{"formula": "BaAu2", "sg": "P6/mmm", "xc": "MS-B86bl", "remark": "doubtful", "mean Fermi velocity [10⁵ m/s]": 6.432}
{"formula": "MgTaPt2", "sg": "Pmm2", "xc": "EAM (force field)", "remark": "doubtful", "volume [Å³/atom]": 17.3}
{"formula": "MgScY", "sg": "I4mm", "xc": "r²SCAN", "density [g/cm³]": 3.272, "mean distance to the nearest neighbour [Å]": 3.173, "lattice constant a [Å]": 3.615, "lattice constant c [Å]": 12.29, "mean distance from the Sc site to its 14 nearest neighbours [Å]": 3.487}
{"formula": "manganous oxide (MnO)", "sg": "P63mc", "case": "on the lattice of CdO", "xc": "HISS", "lowest optical phonon at the zone centre (negative if imaginary) [cm⁻¹]": 116.4}
{"formula": "Ga5Sb3Se3", "sg": "Pmm2", "xc": "r²SCAN+SOC", "calculated smallest direct gap [eV]": 0.410}
{"formula": "CaCd2Zn2Te5", "sg": "R3m", "xc": "GW (G₀W₀@r²SCAN)", "calculated smallest direct gap [eV]": 1.784}
{"formula": "diyttrium triselenide (Y2Se3)", "sg": "C2/m", "case": "+3% biaxial strain in the (001) plane", "xc": "PBEsol", "lowest optical phonon at the zone centre (negative if imaginary) [cm⁻¹]": 70.88}
{"formula": "MgPdTe", "sg": "F-43m", "xc": "PET-MAD-S 1.6 (machine-learned potential)", "formation energy [eV/atom]": -0.73}
{"formula": "Ir3Ga", "sg": "I4/mcm", "xc": "LDA", "density of states within about 0.2 eV of the Fermi level [states/eV per atom]": 0.860}
{"formula": "CsMgSbBr6", "sg": "P312", "xc": "PBEsol", "static dielectric constant": 8.8}
{"formula": "RbAg2Cl3", "sg": "Immm", "xc": "SevenNet-l3i5 (machine-learned potential)", "lowest optical phonon at the zone centre (negative if imaginary) [cm⁻¹]": 21.96}
{"formula": "Pb2AlNbO6", "sg": "Fm-3m", "xc": "SevenNet-l3i5 (machine-learned potential)", "lowest optical phonon at the zone centre (negative if imaginary) [cm⁻¹]": -32.61}